[RPBE on r²SCAN geometries] Ni₂Al₃ (#164), vacancy-assisted magnesium migration, on the Al sublattice, in a pair with one Al vacancy (remark: not checked against measurements; the host rearranges differently round the pair and the lone vacancy; in the lowest pair an atom of Ni has filled the Al vacancy and left its own site empty): solute-vacancy binding energy (positive if they attract) = 0.25 eV
[r2SCAN] niobium trialuminide (#139), vacancy-assisted silicon migration, on the Al sublattice, in a pair with one Al vacancy (remark: not checked against measurements): solute-vacancy binding energy (positive if they attract) = 0.32 eV
[r2SCAN] ScAl (Pm-3m), Mn migration by the vacancy mechanism, on Sc's site, paired with a vacancy of Sc (remark: not checked against measurements): solute-vacancy binding energy (positive if they attract) = 0.14 eV
[PBEsol on r²SCAN geometries] trimolybdenum silicide (#223), vacancy-assisted iridium migration, on the Mo sublattice, in a pair with one Mo vacancy (remark: not checked against measurements): solute-vacancy binding energy (positive if they attract) = 0.84 eV
[optB86b-vdW on r²SCAN geometries] tantalum mononitride (#189), vacancy-assisted ruthenium migration, on the Ta sublattice, in a pair with one Ta vacancy (remark: not checked against measurements; may not be converged with the cell's size): solute-vacancy binding energy (positive if they attract) = -0.02 eV
[RPBE on r²SCAN geometries] Ti2AlN (P63/mmc), Ge migration by the vacancy mechanism, on Al's site, paired with a vacancy of Al (remark: not checked against measurements): solute-vacancy binding energy (positive if they attract) = 0.20 eV
[optB86b-vdW on r²SCAN geometries] OsAl (#221), vacancy-assisted gallium migration, on the Os sublattice, in a pair with one Os vacancy (remark: not checked against measurements): solute-vacancy binding energy (positive if they attract) = 0.27 eV
[PBEsol on r²SCAN geometries] RuTi (#221), vacancy-assisted osmium migration, on the Ti sublattice, in a pair with one Ti vacancy (remark: not checked against measurements; may not be converged with the cell's size): solute-vacancy binding energy (positive if they attract) = 0.18 eV
[PBEsol on r²SCAN geometries] purple gold (#225), vacancy-assisted chromium migration, on the Al sublattice, in a pair with one Al vacancy (remark: not checked against measurements): solute-vacancy binding energy (positive if they attract) = 0.13 eV